- SnK2O3 (No. 62): HSE06 calculated minimum direct band gap 3.93 eV
- chalcopyrite GaCuS2: HSE06 calculated minimum direct band gap 2.15 eV; vs measured: band gap 2.49 eV (chalcopyrite, direct)
- Cu2InGaS4 (I-4): HSE06 calculated minimum direct band gap 1.72 eV
- Na3BP2 (No. 14): HSE06 calculated minimum direct band gap 2.78 eV